r²SCAN gives triclinic Hf2ON2 (space group P1) a bulk modulus of 224 GPa. r²SCAN gives tetragonal YIrPtGe2 (space group P4/nmm) a bulk modulus of 160 GPa. r²SCAN gives cubic PtGaAl (space group F-43m) a bulk modulus of 141 GPa. r²SCAN predicts that rhombohedral AgAsS2O8 (space group R-3) has a bulk modulus of 45 GPa.